DFT results

Crystal, Case, Method, Result
gaseous Co(NO)⁻, "doublet, anion of: nitrosylcobalt", ωB97X-D3(BJ), d(Co–N) 1.877 Å
gas-phase conversion of Co(CH2CHCH2)(CO)3 to Co(NH2NH)(CO)3 via protonolysis by N2H4 with release of CH3CHCH2, -, ωB97X-D3(BJ), "Co-N distance (new bond, first product) 1.91 Å; first-product Mayer bond order for the newly created Co–N bond 1.32; Hirshfeld atomic charge of cobalt in product 1 -0.03 e; H-C bond length in the second product (bond formed by the reaction) 1.10 Å; Mayer bond order (MBO) of the newly formed H–C bond in the second product 0.96"